Simulation summary

C2H2Cl4 (P2_1/c) by GW (G₀W₀@r2SCAN) → theoretical minimum direct band gap 8.619 eV
Cu3NbS4 (copper niobium sulfide) (I-42m) by HSE06 hybrid DFT → theoretical minimum direct band gap 1.476 eV
HfZr2Se6 (P-31c), +1% equibiaxial strain in (0001) by r2SCAN+D3(BJ) → theoretical minimum direct band gap 1.318 eV
Ca6SnSiO2 (P4/mmm), -2.4% equibiaxial strain in (110) by HSE06 hybrid DFT → theoretical minimum direct band gap 0.170 eV
CH7P7O4 (Pc), -1% equibiaxial strain in (100) by r2SCAN+D3(BJ)-ATM → theoretical minimum direct band gap 1.704 eV
C22H18B2 (P21/c), at 8 GPa by r2SCAN+D3(BJ) → theoretical minimum direct band gap 1.954 eV
Ge2SeTe (Pmn21) by HSE06 hybrid DFT → theoretical minimum direct band gap 1.080 eV
ZnAg2SiTe3S (P1) by r2SCAN meta-GGA → theoretical minimum direct band gap 1.268 eV